Simulation summary

orthorhombic Y2SnSe4 in Pnma by r²SCAN+rVV10 -> magnetic moment 0.00 μB per atom